Al1 B2 Mn1 V1 (C2/m, #12) was studied in DFT (r2SCAN), where its crystallographic density Dx equals 5.430 g/cc, its mean nearest-neighbor separation equals 2.015 Å, its unit-cell parameter a equals 5.854 Å, its b equals 5.880 Å, its lattice parameter c equals 5.686 Å and its angle between the a and c axes of the conventional cell equals 105.1 deg.

Within DFT-PBEsol, Ag1 Ni3 (Pm-3m, #221) is found to have a crystallographic density Dx of 9.888 g/cc, a mean nearest-neighbor separation of 2.564 Å, a unit-cell parameter a of 3.626 Å, an average distance d_avg from Ni to the 12 nearest atoms of 2.564 Å and an average distance d_avg from Ag to the 12 nearest atoms of 2.564 Å.

Within DFT (r2SCAN), C5 Ge1 Pb2 Si4 (Cm, #8) is found to have a crystallographic density Dx of 6.447 g/cc, a mean nearest-neighbor separation of 1.991 Å, a unit-cell parameter a of 17.50 Å, a b of 3.375 Å, a lattice parameter c of 6.092 Å and an angle between the a and c axes of the conventional cell of 109.2 deg.

MgGeTiSnO6 (R3) was studied in DFT-PBE, where its crystallographic density Dx equals 4.928 g/cc, its mean nearest-neighbor separation equals 2.005 Å, its unit-cell parameter a equals 5.362 Å, its lattice parameter c equals 14.60 Å, its average distance d_avg from Sn to the 6 nearest atoms equals 2.122 Å and its average distance d_avg from Ti to the 6 nearest atoms equals 2.031 Å.